With r2SCAN+U, we obtain for pyrochlore Mn2Sc2O7 a rms displacement along one axis at 0 K (Mn) of 0.033 Å, a rms displacement along one axis at 0 K (Sc) of 0.050 Å and a rms displacement along one axis at 0 K (O) of 0.052 Å. Calculations on Li2Co(SO4)2 [P21/c] (at 600 K) with r2SCAN+U yield a lattice thermal conductivity within one 100 nm grain (a) of 1.8 W/(m K), a lattice thermal conductivity within one 100 nm grain (b) of 1.4 W/(m K) and a lattice thermal conductivity within one 100 nm grain (c) of 1.7 W/(m K). Calculations on RbNaTiO3 [C2/c] with r²SCAN yield an electronic permittivity of 3.20, an ionic permittivity of 6.71, a refractive index of 1.79, a birefringence of 0.227, a reflectance below the gap of 0.080 and an electronic polarisability of 9.00 Å³ per formula unit. Calculations on Sc2Te3 [R-3] (at 300 K) with r2SCAN+rVV10 yield a lattice thermal conductivity of 3.5 W/(m K), an isotopically pure lattice thermal conductivity of 3.5 W/(m K), a lattice thermal conductivity in 100 nm grains of 2.2 W/(m K), a lattice thermal diffusivity of 2.6 mm²/s, an isochoric heat capacity of 1.33 MJ/(m³ K) and a heat capacity weighted anharmonic linewidth percent of frequency of 1.6. Calculations on Cu2ScInO4 [P-3m1] with r²SCAN yield a vibrational free energy (50 K) of 60 meV/atom, a vibrational free energy (100 K) of 57 meV/atom, a vibrational free energy (200 K) of 46 meV/atom, a vibrational free energy (298 K) of 26 meV/atom, a vibrational free energy (600 K) of -71 meV/atom and a vibrational free energy (1000 K) of -257 meV/atom. Calculations on conduction electrons in Cu2ZnSiTe2Se2 [#42] with r2SCAN+SOC (remark: The undoped crystal's own electrons and holes change the coefficient by 10 μV/K or more up to 10¹⁸ per cm³ at 600 K and up to 10¹⁹ at 900 K, and the second set's often at heavier doping and lower temperature too. Those values hang on the gap, and on giving electrons and holes the same relaxation time. r2SCAN usually makes a gap too narrow. HSE06 gives these bands a gap of 0.85 eV) yield a highest power factor over relaxation time (with a coefficient of at least 100 microvolt per K, 300 K) of 2.4 ×10¹⁰ W/(m K² s), a highest power factor over relaxation time (with a coefficient of at least 100 microvolt per K, 600 K) of 8.9 ×10¹⁰ W/(m K² s) and a highest power factor over relaxation time (with a coefficient of at least 100 microvolt per K, 900 K) of 20 ×10¹⁰ W/(m K² s). Calculations on La4N2Te3 [#12] (T/K = 300) with r2SCAN+rVV10 yield a lattice thermal conductivity (a) of 1.1 W/(m K), a lattice thermal conductivity (b) of 3.3 W/(m K) and a lattice thermal conductivity (c) of 1.3 W/(m K). Calculations on CuScTe2 [#12] with r2SCAN+rVV10 yield a mean on site force constant (Cu) of 61 N/m, a mean on site force constant (Sc) of 89 N/m and a mean on site force constant (Te) of 110 N/m. Calculations on holes in the valence band of Ag2GeTe3 [#9] with r2SCAN+SOC (remark: The undoped crystal's own electrons and holes change the coefficient by 10 μV/K or more up to 10¹⁹ per cm³ at 300 K, up to 10¹⁹ at 600 K and up to 10²⁰ at 900 K, and the second set's often at heavier doping and lower temperature too. Those values, of which some even have their sign reversed, hang on the gap, and on giving electrons and holes the same relaxation time. r2SCAN usually makes a gap too narrow. HSE06 gives these bands a gap of 0.27 eV) yield a highest power factor over relaxation time (with a coefficient of at least 100 microvolt per K, 300 K) of 5.5 ×10¹⁰ W/(m K² s). Calculations on conduction electrons in AgAlSeS [#9] with r2SCAN+SOC yield a Seebeck coefficient at 300 K (doping 1e+18 per cm³) of -291 μV/K, a Seebeck coefficient at 300 K (doping 1e+19 per cm³) of -119 μV/K and a Seebeck coefficient at 300 K (doping 1e+20 per cm³) of -31 μV/K. With HSE06+SOC, we obtain for conduction electrons in ordered Cd0.5Zn0.5O [#115] a Seebeck coefficient at 300 K (doping 1e+18 per cm³) of -285 μV/K, a Seebeck coefficient at 300 K (doping 1e+19 per cm³) of -116 μV/K and a Seebeck coefficient at 300 K (doping 1e+20 per cm³) of -31 μV/K. Calculations on MnAlGe [#62] (T/K = 600) with r²SCAN yield a median free path (heat carriers) of 6.3 nm, a median speed (heat carriers) of 2.8 km/s and a median lifetime (heat carriers) of 2.1 ps. With r2SCAN+U, we obtain for TlMnF4 [#15] a mean on site force constant (Tl) of 32 N/m, a mean on site force constant (Mn) of 403 N/m and a mean on site force constant (F) of 110 N/m. With r²SCAN, we obtain for ZnCr2O7 [#4] an electronic permittivity of 3.33, an ionic permittivity of 3.29, a refractive index of 1.82, a birefringence of 0.202, a reflectance below the gap of 0.085 and an electronic polarisability of 16.7 Å³ per formula unit. Calculations on FeCO3 [C2/c] (at 600 K) with r2SCAN+U yield a median free path (heat carriers) of 5.2 nm, a median speed (heat carriers) of 3.1 km/s and a median lifetime (heat carriers) of 1.5 ps. Calculations on Y2CdGe2 [P4/mbm] with r²SCAN yield a mean phonon frequency (Y) of 141 cm-1, a mean phonon frequency (Cd) of 84 cm-1 and a mean phonon frequency (Ge) of 157 cm-1. With HSE, we obtain for B 1s in Nd(HF)(BF4)2F [#11] a binding energy from the valence band top of 189.27 eV. Calculations on ZnS [#156] with r²SCAN yield an elastic constant (C11) of 132 GPa, an elastic constant (C12) of 58.2 GPa, an elastic constant (C13) of 45.4 GPa, an elastic constant (C33) of 147 GPa, an elastic constant (C44) of 30.7 GPa and an elastic constant (C14) of -8.0 GPa. With r²SCAN, we obtain for ordered Cd0.25Zn0.75S [#215] (T/K = 300) a frequency below which heat is carried (50%) of 40 cm-1 and a frequency below which heat is carried (90%) of 90 cm-1. Calculations on Cs3Sb2Br9 [#164] with r2SCAN+rVV10 yield a mean phonon frequency (Cs) of 42 cm-1, a mean phonon frequency (Sb) of 121 cm-1 and a mean phonon frequency (Br) of 82 cm-1. Calculations on SrCaCu2O4 [#139] with PBEsol+U (remark: has imaginary modes) yield an electronic permittivity of 8.99, a refractive index of 3.00, a birefringence of 1.345, a reflectance below the gap of 0.250, an electronic polarisability of 17.2 Å³ per formula unit and a highest polar longitudinal frequency of 616 cm-1. Calculations on marcasite-type OsAs2 with r²SCAN yield a vibrational free energy (50 K) of 37 meV/atom, a vibrational free energy (100 K) of 35 meV/atom, a vibrational free energy (200 K) of 21 meV/atom, a vibrational free energy (298 K) of -4 meV/atom, a vibrational free energy (600 K) of -121 meV/atom and a vibrational free energy (1000 K) of -336 meV/atom. Calculations on CuTaS3 [#62] with r²SCAN (remark: without LO-TO splitting) yield a highest zone-center phonon of 430 cm-1. Calculations on antifluorite Mg2Sn [#225] with r²SCAN yield a rms displacement along one axis at 298 K (Mg) of 0.112 Å and a rms displacement along one axis at 298 K (Sn) of 0.095 Å. Calculations on K2PtF6 [#164] (T/K = 300) with r²SCAN yield a frequency below which heat is carried in 100 nm grains (50%) of 48 cm-1 and a frequency below which heat is carried in 100 nm grains (90%) of 223 cm-1. Calculations on Nd2MoO6 [#142] (T/K = 600) with r²SCAN yield a cubic forces at classical thermal displacements percent of harmonic of 19, a four phonon percent of heat carrying phonons scattering of 13 and a tunnelling percent of conductivity of 33. Calculations on LuBiO2 [#166] (T/K = 600) with r²SCAN yield a frequency below which heat is carried (50%) of 68 cm-1 and a frequency below which heat is carried (90%) of 294 cm-1. With r2SCAN and PBEsol+U, we obtain for InCr5S8 [#12] (remark: has imaginary modes) an electronic permittivity of 12.3, a refractive index of 3.51, a birefringence of 0.280, a reflectance below the gap of 0.310, an electronic polarisability of 48.7 Å³ per formula unit and a highest polar longitudinal frequency of 387 cm-1. With r²SCAN, we obtain for VCoAs [#62] (T/K = 600) a cubic forces at classical thermal displacements percent of harmonic of 22, a four phonon percent of heat carrying phonons scattering of 8 and a tunnelling percent of conductivity of 3. Calculations on conduction electrons in Ba2Si3O8 [#4] with HSE06+SOC yield a highest power factor over relaxation time (300 K) of 2.8 ×10¹⁰ W/(m K² s), a highest power factor over relaxation time (600 K) of 8.0 ×10¹⁰ W/(m K² s) and a highest power factor over relaxation time (900 K) of 12 ×10¹⁰ W/(m K² s). With r2SCAN+rVV10, we obtain for Ba6PtS5 [#12] a mean phonon frequency (Ba) of 88 cm-1, a mean phonon frequency (Pt) of 60 cm-1 and a mean phonon frequency (S) of 177 cm-1. Calculations on behoite (Be(OH)2) with r²SCAN yield a largest shear thickness coupling k2 of 8.1 %, a largest clamped film e31f of 0.46 C/m² and a largest harvesting figure of 4.8 GPa.